DFT results

Compound & Case & Theory & Remark & Result \\
\hline
hafnon (hafnium silicate) & Si vacancy, spin state with total moment 3 μB for defect charge +1 and 2 μB for defect charge 0 & DFT-HSE06 & the same atoms are lower as another defect; the spin is unsure; such values missed their lab check & emission width at 0 K (electron capture at charge +1) 0.50 eV \\
a Ga dangling bond (backed by three N) with added H near the interface of Al2O3 on Al0.25Ga0.75N(0001) & 0.8 Å into the Al0.25Ga0.75N from interface 1, the Ga face, (0001), of Al0.25Ga0.75N against Al2O3 & DFT-HSE06 & one site in one model; the passivant doesn't stay bonded at the defect; the defect moves or rebonds away from this site & net spin moment (charge state +2) 0.00 μB \\